Calculated properties

the Ru adatom on O-precovered Ru(10-15) (11.8 O/nm²) (1.35 nm² surface supercell) was studied in r2SCAN+rVV10//rev-vdW-DF2 (remark: the same calculation in rev-vdW-DF2 missed its lab check on clean surfaces; the layer rearranges into a higher form than its reference, and a lower one may exist; the search may have missed a lower arrangement of the layer), where its formation energy relative to Ru(s) equals -0.04 eV and its weakening of adsorption relative to the clean surface (positive if weaker) equals -0.45 eV.

the Al_Si defect near the polar-face SiO2/4H-SiC interface (3.2 Å into the 4H-SiC from interface 1, the Si face, (0001), of 4H-SiC against SiO2, at a site bonded to 4 C, Fermi level at the VBM of 4H-SiC, against fcc Al and Si) was studied in HISS (remark: one site in one model; a hybrid's energy for a metal is a doubtful reference; not checked against measurements), where its E_f (q = -1) equals 2.43 eV.

CCCHCHCHCO adsorbed on the Ir(100) surface was studied in optB88-vdW//rev-vdW-DF2 (remark: the same calculation in rev-vdW-DF2 missed its lab check), where its formation energy w.r.t. CH4(g) + H2O(g) + H2(g) equals 5.69 eV.

COOH adsorbed on Mo(110) precovered with 5.3 I per nm² (1.12 nm² cell) was studied in r2SCAN+rVV10//rev-vdW-DF2 (remark: the same calculation in rev-vdW-DF2 missed its lab check on clean surfaces), where its formation energy w.r.t. H2O(g) + CH4(g) + H2(g) equals 1.32 eV and its weakening of adsorption relative to the clean surface (positive if weaker) equals 0.72 eV.